Within LAK on r2SCAN geometries, a Zn atom (bonded to 3 O; to 4 O without the defect; 3.12 Å from the defect) at an O vacancy holding one H (charge +1; as H on metal; the missing O was bonded to 1 In and 3 Zn; nearest metals Zn at 1.9 Å, In at 1.9 Å, Zn at 2.0 Å, Zn at 3.1 Å and Zn at 3.2 Å) in amorphous InGaZnO4 with a low mass density of 4.75 g cm⁻³ (remark: such values missed their lab check; a learned potential made the glass) is found to have a ⁶⁷Zn NQCC (C_Q) of 47.3 MHz.